First-principles data

rutile vanadium dioxide, (100)-oriented surface, 6.8 Å thick film
functional: LDA
DOS within ~0.2 eV of E_F: 0.480 states/eV per atom
spin polarization P close to the Fermi level: 39.93 %
maximum spin magnetic moment on a single atom: 0.811 μ_B

Sb2Te3 in R-3m, Mg substituting for Sb, 1 in 14
functional: r2SCAN+rVV10
theoretical maximum gap around the Fermi energy: 0.539 eV
theoretical occupied-unoccupied gap: 0.000 eV
lab value: undoped Sb2Te3 (rhombohedral, R-3m): band gap 0.3 eV

SnPtS4 in P2/m, sheet, 3 layers
functional: PBE+D3(BJ)
energy of cleavage: 0.44 J/m^2

Co2MoB4 in Immm, (001)-oriented surface, 18.5 Å thick film
functional: GGA-PBEsol
surface energy σ: 2.66 J/m^2

Cd2BaSb2, (10-11) film, ca. 7 Å thick, in the ordered crystal's own setting
functional: GGA-PBEsol
electron affinity (EA): 3.20 eV

Ge2Sb2S5 in P-3m1, sheet, 2 layers
functional: HSE06@PBE
valence band maximum below the vacuum level: 5.54 eV

Pb2Si in Imm2, (010)-oriented surface, 6.9 Å thick film
functional: MS2
remark: doubtful: the cells may differ in a second way, such as a distortion that only some of them made, so their differences needn't come from the stated change
DOS within ~0.2 eV of E_F: 0.354 states/eV per atom

ordered Ge0.5Si0.5O2 in Pmn21
functional: MACE-MPA-0 (machine-learned potential)
volume: 8.9 Å³ per atom